crystal, case, functional, remark, result
α-cristobalite SiO2(101) with a single-silanol density of 4.9 nm⁻², "band of the O-H stretch of weakly hydrogen-bonded OH bonded to Si (2 modes per cell) at the reacting site after the step O-H* + Si(nPr)Cl3 → O-Si(nPr)Cl2* + HCl, simulation cell of 1.6 nm²", r2SCAN+rVV10, such values missed their lab check in r2SCAN+rVV10; the product may have lower forms, minimum harmonic wavenumber among the band's modes 3732 cm⁻¹; maximum harmonic wavenumber among the band's modes 3755 cm⁻¹
H/Si(001)-(2×1) (fully covered apart from the reacting sites), "band of the Si-C stretch of CH bonded to C and Si (mixed with the motion of the slab's own bonds; 2 modes per cell) at the reacting site after the step C2H2(g) → C2H2* (at the two atoms of one dimer (bare Si and bare Si)), simulation cell of 2.4 nm²", r2SCAN+rVV10, the product may have lower forms, minimum harmonic wavenumber among the band's modes 694 cm⁻¹; maximum harmonic wavenumber among the band's modes 714 cm⁻¹
(0001) surface of β-Si3N4 bearing 6.0 NH2 and 6.0 NH per square nanometer, "band of the rock of CH3 bonded to Si (the highest in wavenumber of 3 such; 2 modes per cell) at the reacting site after the step N-H* + SiMe3Cl → N-SiMe2Cl* + CH4, simulation cell of 1.5 nm²", r2SCAN+rVV10, such values missed their lab check in r2SCAN+rVV10; the product may have lower forms, minimum harmonic wavenumber among the band's modes 828 cm⁻¹; maximum harmonic wavenumber among the band's modes 857 cm⁻¹; harmonic wavenumber for polarization perpendicular to the surface 855 cm⁻¹; harmonic IR band position for light polarized parallel to the surface 842 cm⁻¹